Y2AlCoIr2 [C2/m] | MACE-MPA-0 (machine-learned potential) | transverse wave speed cT in a polycrystalline solid: 2.146 km s⁻¹ | elastic Debye temperature θD: 276.0 K
CuInHfSe4 [Imma], manganese incorporated on the copper sublattice, 1 in 4 | SCAN+rVV10 (remark: doubtful: the moment doesn't fit the electron count, so bands are partly filled on this k-mesh) | calculated max. energy gap near EF: 0.220 eV | calculated electronic gap between occupied and empty levels: 0.000 eV
Hf2Ta2Se2TeS5 [Cm] | HSE06 (remark: doubtful: it includes the strain energy of another functional's geometry) | enthalpy of formation: -1.23 eV per atom
TaNb2WC4 [R3m] | PBEsol | enthalpy of formation: -0.45 eV per atom
HfZr2TaSe8 [P2/m], neutral zirconium vacancy (site 2 of 2), 24-atom cell | HSE12 (remark: doubtful: the cell, or its vacuum, may be too small for this result) | electronic density of states near the Fermi level (within about 0.4 eV): 0.245 states/eV per atom
ScAgGa [P-6m2], neutral silver on the gallium site, 36-atom cell | HSE06 | electronic density of states near the Fermi level (within about 0.4 eV): 0.439 states/eV per atom
Mg4IrZn [I4/mcm], cobalt incorporated on the iridium sublattice, 1 in 8 | r²SCAN | electronic density of states near the Fermi level (within about 0.4 eV): 0.398 states/eV per atom
V [Pm-3n], (001)-oriented surface, 11.2 Å film | LDA | electronic density of states near the Fermi level (within about 0.2 eV): 1.559 states/eV per atom